amorphous In-Ga-Zn oxide (In:Ga:Zn = 3:1:1), O atom (bonded to 2 In, 1 Ga and 1 Zn; 3.51 Å from the defect) at an O vacancy holding one H (charge -1; as H on metal; the missing O was bonded to 3 In; nearest metals In at 1.8 Å, In at 2.0 Å, In at 2.5 Å, Zn at 2.6 Å and In at 3.6 Å) by LAK on r2SCAN geometries (remark: such values missed their lab check; a learned potential made the glass; metals trap two of the electrons, and in HSE06 such forms are almost never as stable as charge +1) -> C_Q (e²qQ/h) of ¹⁷O 2.57 MHz
bond-breaking attack by water, assisted by H2NCH2CH2NH2, on the Si–C bond of the low-k SiOCH model cluster SiF3–CH3 in the aqueous phase, extra explicit waters: 3, etchant: 1 M, mechanism: associative by ωB97M-V/SMD//B3LYP-D4 (remark: this method missed its lab check) -> free energy of activation ΔG_act (25 °C, max. rise from reactants or any prior minimum) 136.9 kJ mol⁻¹, decadic logarithm of the Eyring–Polanyi rate per bond in s⁻¹ at 25 °C with etchant at 1 mol dm⁻³ -11.2, log_10 of the per-bond second-order Eyring rate constant (M⁻¹ s⁻¹) at 25 °C in the dilute limit -6.9
amorphous 2:1:1 indium-gallium-zinc oxide, In atom (bonded to 5 O; 2.25 Å from the defect) at an O vacancy (charge +2; the missing O was bonded to 2 In and 1 Ga; nearest metals In at 2.3 Å, Ga at 2.4 Å, In at 2.4 Å, In at 2.7 Å and Ga at 3.5 Å) by r2SCAN (remark: not checked against measurements; a learned potential made the glass; includes a lasting rearrangement of the glass; without the cell's charged background, about 0.2 eV higher per unit of positive charge; with the core hole its sign may differ) -> In 1s binding energy shift in the initial-state approximation, relative to the In mean in the pristine film -0.28 eV, In 1s binding energy shift without final-state effects, relative to the same atom in the absence of the defect -0.14 eV
thermal ALD of Ru on Ru(0001) from Ru(Me-amd)2(CO)2, then O2, then NH3, doses: 10 Pa for 2 s then 100 Pa for 10 s then 100 Pa for 10 s, with 5 s purges, Me-amd: N,N'-dimethylacetamidinate by a mean-field microkinetic model on rev-vdW-DF2 (worse than guessing on published processes) (remark: this model missed its lab check; the model has no sink for the precursor's carbon, so any that stays limits growth; no sign that the precursor is stable; rests on which adsorbates are assumed to crowd each other; the precursor may go on decomposing, so the real window may end far lower; the film may be impure) -> high-temperature end of the ALD window for a scan from 50 to 400 °C 400 °C
NiSi (nickel monosilicide) (space group Pnma), freestanding 0.84-nm-thick (001)-oriented thin film, 12 atomic planes, both sides ending in Si 0.59 Å above the adjacent Ni plane as cut, ordered H overlayer adsorbed on the upper side at 5.9 atoms nm⁻², current in the [010] direction at 300 K by r2SCAN (remark: not checked against measurements) -> G_ball/W (ΔEF = -0.2 eV) 5.94 G₀/nm, G_ball/W (ΔEF = -0.1 eV) 6.23 G₀/nm, G_ball/W (ΔEF = +0.1 eV) 5.41 G₀/nm, G_ball/W (ΔEF = +0.2 eV) 5.17 G₀/nm
elementary step SiF4* + * → SiF3* + F* on tetragonal WSi2(112) with Si termination by harmonic transition-state theory on RPBE//rev-vdW-DF2 (remark: DFT didn't follow the whole path) -> log10(kf/s⁻¹) at 200 °C -2.4, log10(kf/s⁻¹) at 300 °C 0.0, log10(kf/s⁻¹) at 400 °C 1.7, log10 kb (s⁻¹ per site, unit coverages) at 300 °C -8.4, log10 of the reactive sticking probability at 300 °C -15.8
a-SiO2 (4.1 OH/nm²), inhibitor layer of 3-hexyne (bound by hexyne + H* → C6H11*), 1.45 nm² supercell by r2SCAN+rVV10 (remark: this method missed its lab check on layers' densities and losses; one patch of a glass that a learned potential made; the slab has a lower form; this layer may not form) -> reaction energy per additional molecule on increasing the coverage from 0 to 0.7 nm⁻² -1.68 eV, reaction energy per additional molecule on increasing the coverage from 0.7 to 1.4 nm⁻² -1.50 eV, reaction energy per additional molecule on increasing the coverage from 1.4 to 2.1 nm⁻² -1.55 eV, reaction energy per additional molecule on increasing the coverage from 2.1 to 2.8 nm⁻² -1.41 eV, reaction energy per additional molecule on increasing the coverage from 2.8 to 3.4 nm⁻² -1.17 eV, reaction energy per additional molecule on increasing the coverage from 3.4 to 4.1 nm⁻² -0.42 eV
gas-phase RuF3(NH2) fragmenting into RuF2(NH2) and atomic fluorine by CCSD(T)//ωB97X-D3(BJ) (remark: not checked against measurements; a ground state's spin is unsure) -> bond dissociation energy at 0 K 3.55 eV
Cl/Si(111) with one Cl atop every surface Si atom, recoil ejection of Cl from the surface, kick 25° from the outward normal at a random open azimuth to the Cl atom, which has 1 Cl-Si bond to the surface and is outermost, 1.15 nm² cell at 0 K, one trajectory after a recoil of 5.496 eV by r2SCAN molecular dynamics -> mag. moment on the Cl (atomic spheres, 11.62 fs) 0.00 μ_B, mag. moment on the Cl (atomic spheres, 23.69 fs) 0.00 μ_B, mag. moment on the Cl (atomic spheres, 41.23 fs) 0.00 μ_B, mag. moment on the Cl (atomic spheres, 63.87 fs) 0.41 μ_B, mag. moment on the Cl (atomic spheres, 89.97 fs) 0.47 μ_B, mag. moment on the Cl (atomic spheres, 117.18 fs) 0.52 μ_B
near-interface V_O, SiO2 on the polar faces of GaN, depth 0.7 Å in a-SiO2 from interface 1 with the Ga face (0001) of GaN, site with 2 Ga and 1 Si neighbours by HSE06 (remark: one site in one model; a metastable level; this method missed its lab check) -> Fermi level above the amorphous SiO2 VBM at which charge states +1 and 0 have equal formation energy 2.54 eV, thermodynamic transition level (+1/0), energy below the conduction band minimum of amorphous SiO2 4.93 eV
amorphous In-Ga-Zn oxide (In:Ga:Zn = 2:3:1), O atom (bonded to 3 Ga; 3.20 Å from the defect) at an O vacancy holding two H (charge +2; as one H on metal and a hydroxyl; the missing O was bonded to 1 In and 2 Ga; nearest metals Ga at 2.0 Å, In at 2.0 Å, Ga at 2.5 Å, Zn at 3.5 Å and Ga at 3.5 Å) by HSE06 on r2SCAN geometries (remark: such values missed their lab check; a learned potential made the glass) -> C_Q (e²qQ/h) of ¹⁷O 5.24 MHz
dissociation of adsorbed CH3CH(CH)NC(CH3)NCH(CH)CH3 into adsorbed CH3CH(C)NC(CH3)NCH(CH)CH3 and H on Co(0001) by optB88-vdW//rev-vdW-DF2 (remark: the same calculation in rev-vdW-DF2 missed its lab check) -> activation energy from the adsorbed reactant 0.50 eV
GaN (space group P63mc), ordered alloy with Sc on 1 of 4 Ga sites, wurtzite structure, neutral Ga3ScN4 cell of symmetry P3m1, Sc fills whole (0001) planes, in tension along [0001], other stresses relaxed by RPBE -> true stress in tension at 1% strain 2.41 GPa, true stress in tension at 2.5% strain 6.01 GPa, true stress in tension at 5% strain 11.8 GPa, true stress in tension at 7.5% strain 17.0 GPa, true stress in tension at 10% strain 21.0 GPa, true stress in tension at 12.5% strain 23.3 GPa
gaseous IrCp(CO)(OH2) by PBE0-D3(BJ) -> d_min(Ir-C), central atom to ligand 1.809 Å, upper end of the range of central Ir to ligand C distances 2.302 Å, d_Ir-O (central atom-ligand bond) 2.183 Å, IAO atomic charge at the Ir center 0.54 e, net atomic charge of the central iridium atom by Bader partitioning 0.47 e
the gas-phase dissociation S(OH)(OiPr)⁻ (rearranged) → S(OiPr) + OH⁻ by ωB97M-V//ωB97X-D3(BJ) (remark: not checked against measurements) -> dissociation energy at 0 K 2.58 eV
InN (indium nitride) (space group P6_3mc), I2 stacking fault on (0001) by LDA on r2SCAN geometries -> fault-induced potential step ΔV (electron potential energy), crossing towards the cation face -0.167 eV
a-HfO2 (6.7 OH/nm²), butyl(dimethylamino)dimethylsilane adsorbed, cell footprint 1.19 nm², gas pressure set to 10 Pa by transition-state theory on optB88-vdW//r2SCAN+rVV10 (remark: not checked against measurements; crowded by its periodic images; one patch of a glass that a learned potential made) -> log₁₀ of the equilibrium fractional surface coverage of the undissociated molecule at 250 °C, reactions excluded -2.9
N–Ba pair (neutral atoms, isolated), b = 0 trajectory on the lowest electronic state found, as a function of relative translational energy by scalar-relativistic LDA (remark: not checked against measurements) -> distance of closest approach at 1000 eV 0.4586 Å, distance of closest approach at 3000 eV 0.2958 Å
gas-phase dissociation GaMe2(StBu) → GaMe(StBu) + CH3 by PBE0-D3(BJ)//ωB97X-D3(BJ) (remark: not checked against measurements) -> bond dissociation energy at 0 K 3.03 eV
gaseous TiCl3(NMe2), name: trichloro(dimethylamido)titanium by ωB97M-V//ωB97X-D3(BJ) -> ΔE_relax (cation, neutral geometry → cation geometry) -0.62 eV, energy of the optimised anion relative to the vertically formed anion -0.54 eV
H2* → 2 H* on EtCp-precovered Ir(111) (2.5 EtCp/nm²), surface cell area 1.61 nm² by harmonic transition-state theory on optB88-vdW//rev-vdW-DF2 (remark: the same calculation in rev-vdW-DF2 missed its lab check on clean surfaces' barriers; the saddle is mainly another motion than the bond's breaking) -> log10 kb (s⁻¹ per site, unit coverages) at 300 °C 4.2, log10 of the reactive sticking coefficient at 300 °C, neglecting site blocking by the layer -4.7
reaction Rh(acac)3(g) + AlH3(N(CH3)3)(g) → RhAl(s) + N(CH3)3(g) + 3 CH2CCHCCH(g) + 6 H2O(g), acac: acetylacetonate by r2SCAN+rVV10//rev-vdW-DF2 (remark: this method missed its lab check, putting depositions too far uphill) -> reaction energy without zero-point or thermal corrections 10.09 eV, reaction free energy ΔG(T = 200 °C, pi = 1 bar for each gas) 3.08 eV, reaction free energy ΔG(T = 300 °C, pi = 1 bar for each gas) 1.72 eV, reaction free energy ΔG(T = 400 °C, pi = 1 bar for each gas) 0.37 eV
reactant complex of the gas-phase reaction Si(CH3)3(N(CH3)2) + cyclo[OSiH2OSiH2] → Si(CH3)3(OSiH2OSiH2N(CH3)2), singlet; second reactant: a molecular model of a siloxane ring of two Si; surface modeled: silica by ωB97X-D3(BJ) -> ΔS(298 K, 1 bar) relative to separated reactants -192.4 J/(mol K), overall charge on the first reactant's atoms by Hirshfeld (stockholder) partitioning 0.28 e
the aqueous conversion of [Zr(NH3)(OH)2(H2O)5]²⁺ (dodecahedral, singlet) to [Zr(NH3)(OH)2(H2O)4]²⁺ (pentagonal bipyramidal, singlet), balanced by liquid water by LC-ωPBE-D3(BJ)/SMD//B3LYP-D4 with no outer waters (remark: not checked against measurements) -> ΔG° at 25 °C -13.0 kJ mol⁻¹
gas-phase dissociation SeHMe → SeMe + H by CCSD(T)//ωB97X-D3(BJ) (remark: not checked against measurements) -> bond dissociation energy at 0 K 3.18 eV
the gas-phase ligand exchange YCl3 + Al(CH3)3 → Y(CH3)Cl2 + Al(CH3)2Cl by collision-limit rate theory on PW6B95-D3(BJ)//ωB97X-D3(BJ) (remark: not checked against measurements; no saddle was found, and the real rate may be far lower; the pair may be trapped as a complex) -> upper limit to log₁₀ k at 100 °C (high-pressure limit, k in cm³ molecule⁻¹ s⁻¹) -17.0, upper limit to log₁₀ k at 200 °C (high-pressure limit, k in cm³ molecule⁻¹ s⁻¹) -15.0, upper limit to log₁₀ k at 300 °C (high-pressure limit, k in cm³ molecule⁻¹ s⁻¹) -13.7, upper limit to log₁₀ k at 400 °C (high-pressure limit, k in cm³ molecule⁻¹ s⁻¹) -12.8
hydrogen interstitial close to the amorphous Al2O3/amorphous In3GaZn2O8 interface, host a-Al2O3, depth from interface 1: 5.8 Å, bonded neighbors: 1 O at q = +1, 2 Al at q = -1 by HSE06 (remark: one site in one model; its depth differs with its charge) -> total spin moment in charge state +1 0.00 μ_B, closest-neighbor bond length of the H atom, to O, charge state +1 1.021 Å, IAO partial charge on H (charge state +1) 0.37 e
sapphire (alumina), complex of substitutional F on the O site and interstitial H, charge -2, C1 symmetry, atom: the defect's F, with 2 Al as neighbours by r2SCAN -> largest wavenumber from the one-atom partial Hessian (rest of the lattice frozen) 613 cm-1, single-atom vibrational frequency along the axis of intermediate stiffness with all other atoms frozen 414 cm-1, single-atom vibrational frequency in the softest direction with all other atoms frozen 348 cm-1
Mo adatom on O/Mo(110) at a precoverage of 10.7 O per nm², surface cell area 1.12 nm² by optB88-vdW//rev-vdW-DF2 (remark: the same calculation in rev-vdW-DF2 missed its lab check on clean surfaces; the layer has a lower arrangement that the search missed) -> formation energy, Mo(s) reference 1.69 eV, ΔE_ads relative to the clean surface (positive = weaker adsorption) 0.67 eV
gas-phase dissociative ionization e⁻ + Hf(NMe2)(OEt) → Hf(OEt)⁺ + NMe2 + 2 e⁻ by r2SCAN-D4//ωB97X-D3(BJ) (remark: not checked against measurements) -> thermodynamic energy threshold E_thr at 0 K 9.60 eV
diamond (carbon), substitutional Na atom, charge state 0, 3 unpaired spins by PBEsol (partly with r2SCAN force constants) + T-matrix and Boltzmann transport (remark: the same calculation in r2SCAN missed its lab check; leaves out scattering by the defect's spin or reorientation; rough, as it's largely extrapolated to long waves; from a small supercell, whose images affect the defect strongly; rough, as a distortion around the defect is nearly unstable) -> κph (T = 300 K, n_def = 1 × 10²¹ cm⁻³) 121 W/(m K)
gaseous CrO2Cl2, name: dichlorodioxochromium by ωB97M-V//ωB97X-D3(BJ) -> energy change on relaxation and rearrangement of the cation after vertical ionization -0.79 eV, energy of the optimised anion relative to the vertically formed anion -0.48 eV